Simulation summary

KAlO2 (potassium aluminate) (Fd-3m)
functional: AFQMC on cohesion (against r2SCAN)
AFQMC correction to the cohesive energy: 0.00 eV per atom

KMgBr3 (P63/mmc)
functional: r2SCAN+rVV10
average volume per atom: 29.7 Å³/atom

Sr2Co4GaSi3 (P4mm)
functional: DFT-PBEsol
average volume per atom: 16.2 Å³/atom

Li2BeSiS4 (I-4)
functional: DFT-r2SCAN
average volume per atom: 17.8 Å³/atom